interstitial C close to the interfaces between SiO2 and both polar basal faces of 4H-SiC (model 3), 1.5 Å into the 4H-SiC from interface 1, the Si face, (0001), of 4H-SiC against SiO2, bonded to 2 C + 1 Si at charge +2, bonded to 1 C + 3 Si at charge -2 / DFT-HSE06 (remark: one site in one model; its depth differs with its charge; this method missed its lab check; includes rebonding) / vertical level above valence band of 4H-SiC (charge 0 to -1) 3.13 eV / relaxation energy after the vertical transition (charge 0 to -1) 0.69 eV / vertical level above valence band of 4H-SiC (charge -1 to 0) 1.36 eV / relaxation energy after the vertical transition (charge -1 to 0) 1.08 eV / mass-weighted displacement ΔQ between the charge states (0/-1) 3.3 amu^½ Å